LiGeBr$_3$ (No. 161) by r2SCAN+rVV10 → maximum n⁷p²/(ρv) for Brillouin scattering 4361.8 10⁻⁹ m² s/kg, pressure derivative of the average refractive index (dn/dP) 139.42 10⁻³ per GPa, maximum stress-optic constant C 41.91 per TPa, maximum acousto-optic figure of merit M$_2$ for longitudinal waves 361 10⁻¹⁵ s³/kg
CaAuSb (No. 216), temperature: 300, doping: 20 by a constant relaxation time in r2SCAN with spin-orbit coupling → Seebeck coefficient at 300 K and an electron concentration of 10²⁰ cm⁻³ in the constant relaxation time approximation -218 μV K⁻¹, S (p-type, 10²⁰ cm⁻³, 300 K, constant τ) 34 μV K⁻¹